DFT results

At the B2GP-PLYP-D3(BJ)//ωB97X-D3(BJ) level, the gas-phase ion-pair formation e⁻ + SbH2(SMe) → SbH(SMe)⁺ + H⁻ + e⁻ (remark: not checked against measurements) shows an E_th (thermochemical, 0 K) of 9.41 eV.

According to r2SCAN-D4//ωB97X-D3(BJ), the gas-phase dissociative electron attachment e⁻ + ZrHF3 → ZrF3⁻ + H (remark: not checked against measurements) has an E_th (thermochemical, 0 K) of 2.22 eV.

At the B2GP-PLYP-D3(BJ)//ωB97X-D3(BJ) level, the gas-phase dissociative electron attachment e⁻ + 2-C5F8 → CF3CCCF2 + CF3⁻ (parent molecule: octafluoro-2-pentyne) (remark: not checked against measurements) shows an E_th (thermochemical, 0 K) of 1.90 eV.

According to B2GP-PLYP-D3(BJ)//ωB97X-D3(BJ), the gas-phase dissociative electron attachment e⁻ + Ga(GeH3)Cl2 → Ga(GeH3)Cl⁻ + Cl (remark: not checked against measurements) has an E_th (thermochemical, 0 K) of 1.97 eV.